First-principles data

Crystal	Space group	Case	Theory	Remark	Result
splitting of surface-bound CH$_{4}$ into surface-bound CH$_{3}$ and one hydrogen adatom on the (001) face of beta-Mo$_{2}$N terminated by molybdenum and nitrogen	-	-	rev-vdW-DF2	this method missed its lab check	activation barrier from the adsorbed reactant 0.75 eV; energy of the transition state relative to the gas-phase reactant 0.54 eV
Nb	Im-3m	⟨100⟩ edge dislocation, Burgers vector ⟨100⟩, line along ⟨011⟩, glide plane (011), dipole array with cores 21 Å apart	r2SCAN on PBEsol geometries	not checked against measurements	line energy (core and elastic parts) 1.168 eV/Å
loss of one I atom from adsorbed TaI$_{2}$ to the surface, forming TaI* and I*, on Si-terminated TaSi$_{2}$(10-12)	-	-	harmonic transition-state theory on optB88-vdW//rev-vdW-DF2	the same calculation in rev-vdW-DF2 missed its lab check on barriers; the surface itself rearranges	log10 of the forward rate constant in s⁻¹ (200 °C) 10.3; log10 of the forward rate constant in s⁻¹ (300 °C) 10.8; log10 of the forward rate constant in s⁻¹ (400 °C) 11.0; log10 of the backward rate constant in s⁻¹ (300 °C, per site at unit coverages) 9.8
otherwise clean GaN(10-10)	-	reaction H2(g) + CH3* → H* + CH4(g) (exchange with a surface group; the molecule's H atom bonds to the surface group's C atom, and the rest of the molecule stays on the surface) at a surface Ga atom, a neighbouring N bears H, 1.32 nm² cell	r2SCAN+rVV10	-	H-C distance at the transition state (a bond that the reaction forms) 1.41 Å; H-H distance at the transition state (a bond that the reaction breaks) 1.03 Å; Ga-C distance at the transition state (a bond that the reaction breaks) 2.15 Å; lower bound on the transition state's imaginary frequency 1027 cm-1
gaseous AlMe2(SH)⁺	-	doublet, cation of: dimethyl(sulfanyl)aluminium	ωB97X-D3(BJ)	-	Al-C distance (center to ligand) 1.921 Å; Al-S distance 2.417 Å; C-Al-C angle 147 degrees; C-Al-S angle 106 degrees
Si-terminated NiSi$_{2}$(111) with an adlayer of SiF	-	1.15 nm² of surface per periodic cell	r2SCAN+rVV10//rev-vdW-DF2	not checked against measurements; the surface itself rearranges	mean formation energy per adsorbate (11.3 per nm², against HF(g), SiH4(g) and H2(g)) -1.22 eV
w-aluminum nitride	-	N$_{Al}$ center, M$_{tot}$ = 1 μ_B at q = -3, M$_{tot}$ = 0 μ_B at q = -4, metastable state at q = -3	DD-r2SCAN + one-dimensional multiphonon theory with HSE06 coupling	an unsure charge correction; one vibration describes it poorly; other routes probably dominate; the repulsion is overstated; such values missed their lab check badly, and real capture can be far faster	direct multiphonon capture cross-section at 300 K (electron capture at charge -3) 2.3e-22 cm²
rutile germanium dioxide	P4$_{2}$/mnm, #136	H$_{i}$ center, charge +1, Cs symmetry, local vibrational mode: the 4th highest of 4, mostly of atoms other than the defect's H, in a phonon gap	r2SCAN	its lab check passed, but had no case like this; may lie within the host's longitudinal optical band	harmonic wavenumber 488 cm-1
niobium nitride	P-6m2, #187	Cu$_{i}$ migration	RPBE on r2SCAN geometries	not checked against measurements	migration barrier (within the (001) plane) 3.68 eV; upper bound on the migration barrier (in all three dimensions) 4.11 eV; solution energy at the highest saddle (against bulk Cu) 10.56 eV
SiO$_{2}$ with an underlying Si$_{3}$N$_{4}$ layer	-	Si atom (bonded to 4 O at 1.58 to 1.75 Å; 2.6 Å from the defect's centre; 1.2 Å into the amorphous SiO2 from the interface) at an O vacancy (charge +2; 2.7 Å into the amorphous SiO2 from the interface) in a stack	r2SCAN ΔSCF on HSE06 geometries	atoms' shifts narrowly missed their lab check; one small model of the interface; a final state kept from drawing electrons into an empty level; the frozen core made Si's shifts 12% too large in test molecules; includes this model's interface dipole	core-level Si 2p binding-energy shift (relative to the mean line inside the amorphous Si3N4 without the defect) 3.84 eV
H2S adsorbed on Si(100)-(2×1), with one NH2 and one H on each dimer, and every NH2 on the same side of the row	-	coverage 0.85 per nm², intact	r2SCAN+rVV10	-	net Bader charge on the adsorbate -0.03 e; vacuum level shift on adsorption 0.38 eV
an isolated pair of neutral P and W atoms	-	lowest electronic state found, the interaction energy over the bare nuclei's repulsion	scalar-relativistic r2SCAN	not checked against measurements; lacks spin-orbit coupling, which matters here	screening function (1.5 Å apart) 0.000909; screening function (1.6 Å apart) 0.000402; screening function (1.8 Å apart) -0.000216; screening function (2 Å apart) -0.000481
clean InP(110) surface after uptake of 8.2 F atoms/nm²	-	simulation cell with a 1.47 nm² cross-section parallel to the surface	r2SCAN+rVV10	a rebuilt layer, which a real surface needn't reach	number of broken back bonds in the cell 10
zinc-blende Ge$_{0.5}$Si$_{0.5}$	-	Bi$_{Ge}$ center, ordered structure, +1 charge state, defect concentration 1×10²⁰ cm⁻³, electron-phonon scattering neglected	r2SCAN + T-matrix and Boltzmann transport	this method missed its lab check on dopants that give free carriers; the real, disordered material conducts heat much less well	reduction of the lattice thermal conductivity at 300 K 67 %; added thermal resistivity at 300 K 16 m K/kW
lone sodium (Na) atom on free-standing pristine graphene, lattice stretched 6% in both in-plane directions	-	-	rev-vdW-DF2 on r2SCAN+rVV10 geometries	not checked against measurements	barrier to pass through the sheet from where it lands 10.82 eV
orthorhombic Hf0.5Zr0.5O2 between W(001) electrodes	-	Hf atom (bonded to 6 O at 2.07 to 2.25 Å; 2.6 Å into the orthorhombic Hf0.5Zr0.5O2 from the electrode's outer plane that the polarization points towards) in a stack	LAK ΔSCF on r2SCAN geometries	atoms' shifts narrowly missed their lab check; one small model of the interface; a final state screened by an electron from the metal, up to 1 eV under the poorly screened one; the oxide's binding energies are probably too high	difference of the Hf 4f binding energy from that of gaseous HfF4 (the solid's counted from the Fermi level, and the gas's from the vacuum level) -8.84 eV
the gas-phase reaction SiBr4 + H2S → SiBr3(SH) + HBr	-	-	transition-state theory on PBE0-D3(BJ)	not checked against measurements; the barrier from the reactants' complex may be much higher	log10 of the rate per molecule in s⁻¹ under 100 Pa of the co-reactant (200 °C) -10.9; log10 of the rate per molecule in s⁻¹ under 100 Pa of the co-reactant (300 °C) -8.4; log10 of the rate per molecule in s⁻¹ under 100 Pa of the co-reactant (400 °C) -6.7
amorphous InGaZnO_x (In/Ga/Zn molar ratio 3/1/2)	-	In atom (bonded to 5 O; to 6 O without the defect; 2.10 Å from the defect) at an O vacancy (charge 0; the missing O was bonded to 3 In; nearest metals In at 1.8 Å, In at 1.8 Å, In at 2.1 Å, Ga at 3.6 Å and Zn at 3.7 Å)	r2SCAN	such values missed their lab check, which had only other elements; a learned potential made the glass	quadrupole coupling C_Q of ¹¹⁵In -167 MHz; field-gradient asymmetry η 0.70
In + Re system (two neutral atoms in free space)	-	different orbitals for different spins, lowest state found	scalar-relativistic r2SCAN	-	net number of unpaired spins (1.1 Å apart) 2; net number of unpaired spins (1.2 Å apart) 2; net number of unpaired spins (1.3 Å apart) 0.00; net number of unpaired spins (1.4 Å apart) 2; net number of unpaired spins (1.5 Å apart) 2; net number of unpaired spins (1.8 Å apart) 4
gaseous ZrMe⁻	-	triplet, anion of: methylzirconium	B2GP-PLYP-D3(BJ)//ωB97X-D3(BJ)	the singlet is spin-contaminated, so the true gap is probably about twice this; spin-contaminated	electronic energy of the singlet relative to the triplet 0.27 eV
tetragonal (P42/nmc) ZrO2 with Ge on 12.5% of the cation sites, with the dopants filling adjacent cation planes in turn, normal to the polar phase's a axis	-	stress-free, Zr28Ge4O64 cell	r2SCAN+rVV10	not checked against measurements; the tetragonal cell is distorted, and is tetragonal only on average	mean optical permittivity 4.99
gaseous GaBr3(PMe3)	-	name: tribromo(trimethylphosphine)gallium	ωB97M-V//ωB97X-D3(BJ)	-	Br 4p share of the orbital emptied by vertical ionization 59 %; P 3p share of the orbital emptied by vertical ionization 25 %; C 2p share of the orbital emptied by vertical ionization 5 %; P 3s share of the orbital emptied by vertical ionization 4 %; root-mean-square radius of the orbital emptied by vertical ionization 2.6 Å
the reaction CH2CHCHCCCH2* → CH2CCCHCHCH* + H* on Al/Ir-terminated IrAl(110)	-	-	harmonic transition-state theory on optB88-vdW//rev-vdW-DF2	the same calculation in rev-vdW-DF2 missed its lab check on barriers	log10 of the forward rate constant in s⁻¹ (200 °C) 6.4; log10 of the forward rate constant in s⁻¹ (300 °C) 7.6; log10 of the forward rate constant in s⁻¹ (400 °C) 8.5; log10 of the backward rate constant in s⁻¹ (300 °C, per site at unit coverages) 5.2; log10 of the reaction probability per collision from the gas (300 °C) 0.0
bare Ru(0001)	-	reaction MoO2Cl2 → MoO2Cl* + Cl* at a full inhibitor layer of 3-hexyne (bound by hexyne → C6H9* + ½ H2; 3.2 per nm²), less one molecule per cell,, 1.57 nm² cell, gas at 10 Pa	transition-state theory on optB88-vdW//r2SCAN+rVV10	not checked against measurements; from a constrained structure, not a true saddle; the top may be a constrained point on the way into the layer; with estimated vibrations	Arrhenius activation energy of the reaction from the adsorbed state (400 °C) 0.23 eV; log10 of the rate constant of the reaction from the adsorbed state in s⁻¹ (400 °C) 10.9; log10 of the reverse rate constant in s⁻¹ (400 °C) -0.3; log10 of the reaction probability per collision (400 °C) -2.1
amorphous InGaZnO_x (In/Ga/Zn molar ratio 4/2/3)	-	O atom (neighbours In at 2.05 Å (which has 5 O), In at 2.10 Å (5 O), In at 2.11 Å (6 O)), quenched sample no. 2, free of defects, convolved with a 1 eV broadening function, energies calibrated on the observed peak of ZnO	r2SCAN with half a core hole	such values missed their lab check; a learned potential made the glass	onset of the O K-edge absorption (where the cross-section reaches 0.25 Mb) 531.40 eV; centroid of the O K-edge absorption (over 528 to 548 eV) 538.40 eV; peak energy of the O K-edge absorption (1st of 3 peaks) 533.4 eV; peak energy of the O K-edge absorption (2nd of 3 peaks) 536.8 eV; peak energy of the O K-edge absorption (3rd of 3 peaks) 541.4 eV
[MoCl$_{4}$(H$_{2}$O)$_{2}$]⁻ dissolved in water	-	octahedral, S = 3/2	ωB97M-V/SMD//B3LYP-D4 with no outer waters	-	intrinsic atomic orbital charge on Mo 1.14 e; mean intrinsic atomic orbital charge per Cl ligand -0.61 e; mean intrinsic atomic orbital charge per water ligand 0.16 e; intrinsic atomic orbital charge on the most positive H 0.434 e; spin population on Mo 2.82
Co + Se system (two neutral atoms in free space)	-	lowest electronic state found, relative to the separated-atom limit	scalar-relativistic r2SCAN	not checked against measurements; r2SCAN's free Co atom has a configuration that isn't the lowest in CCSD(T)	interaction energy (0.9 Å apart) 166.5 eV; interaction energy (1 Å apart) 98.62 eV; interaction energy (1.1 Å apart) 59.21 eV; interaction energy (1.2 Å apart) 35.90 eV; interaction energy (1.3 Å apart) 21.27 eV; interaction energy (1.4 Å apart) 11.67 eV
zinc- and tantalum-codoped wurtzite AlN, with 8.33% and 4.17% of cation sites occupied, respectively	-	fully relaxed, single Al$_{42}$Zn$_{4}$Ta$_{2}$N$_{48}$ SQS, single domain	r2SCAN+rVV10	-	clamped-ion piezoelectric constant e33 -0.52 C/m²; internal-strain part of the piezoelectric constant e33 2.10 C/m²; clamped-ion elastic constant C33 459 GPa
gaseous Ga(OH2)	-	name: aquagallium	ωB97X-D3(BJ)	-	harmonic wavenumber (mode 1 of 6 in ascending order) 163 cm-1; harmonic wavenumber (mode 2 of 6 in ascending order) 222 cm-1; harmonic wavenumber (mode 3 of 6 in ascending order) 246 cm-1; harmonic wavenumber (mode 4 of 6 in ascending order) 1607 cm-1; harmonic wavenumber (mode 5 of 6 in ascending order) 3833 cm-1; harmonic wavenumber (mode 6 of 6 in ascending order) 3942 cm-1
rhodium	Fm-3m, #225	isolated 1.32 nm thick (111) slab, 6-atomic-layer film with current flowing along [10-1] at 300 K	r2SCAN	not checked against measurements; magnetic here, unlike the bulk, perhaps spuriously; functionals differ widely on its moments	ballistic conductance per width 31.3 G₀/nm; ballistic conductance per cross-sectional area 1.84 ×10¹⁵ S/m²; ratio to the bulk's ballistic conductance per area 0.794; ratio to the bulk's conductivity (at the same constant relaxation time) 0.650; share of the ballistic conductance in the majority spin channel 47 %
gas-phase dissociative ionization e⁻ + BMe(OMe)2 → B(OMe)2 + CH3⁺ + 2 e⁻	-	-	PBE0-D3(BJ)//ωB97X-D3(BJ)	not checked against measurements	thermochemical threshold energy at 0 K 14.36 eV
Nb adatom on free-standing 1L 1H-WSe$_{2}$ with one V_W point defect	-	-	rev-vdW-DF2 on r2SCAN+rVV10 geometries	the same calculation in r2SCAN+rVV10 missed its lab check	binding energy (at its deepest site, against the free atom, positive if bound) 13.33 eV; energy relative to the free atom (at the transition state for passing through) -5.50 eV; energy relative to an adatom on the pristine sheet (at its deepest site) -11.35 eV; energy relative to an adatom on the pristine sheet (at the transition state for passing through) -3.52 eV